Calculated properties

When the gas-phase dissociative ionization e⁻ + CF3 → CF2 + F⁺ + 2 e⁻ is calculated with ωB97M-V//ωB97X-D3(BJ) (remark: not checked against measurements), the thermochemical onset at 0 K is 20.96 eV.